DFT results

Q: What does r2SCAN with independent particles and HSE06's gap, where absorption reaches 1 per μm give for bismuth tungsten oxide (Bi$_2$WO$_6$) (Aea2, orthorhombic) (remark: 0.44 eV above the gap)?
A: The photon energy at which absorption reaches 1 per μm is 3.99 eV.